* bulk GaAs (F-43m) in which Sb substitutes for 6.25% of the As (N_Sb = 1.4×10²¹ cm⁻³), host at its undoped r2SCAN lattice constants, with an ordered array of neutral impurities: DFT (r2SCAN) (remark: not checked against measurements) calculated change in the band gap from the dopants' lattice strain alone -0.127 eV
* InP (F-43m) with Ti on 3.12% of the In sites (6.1×10²⁰ cm⁻³), periodic array of neutral dopants, at the undoped r2SCAN+rVV10 lattice, site symmetry -42m: DFT (r2SCAN) (remark: not checked against measurements; another form is close in energy, and other methods may prefer it) calculated change in the band gap from the dopants' lattice strain alone 0.021 eV
* antimony-doped GaAs (F-43m) with a dopant concentration of 6.9×10²⁰ atoms/cm³ (3.12% of the arsenic replaced), host at its undoped r2SCAN lattice constants, with an ordered array of neutral impurities: DFT (r2SCAN) (remark: not checked against measurements) calculated change in the band gap from the dopants' lattice strain alone -0.064 eV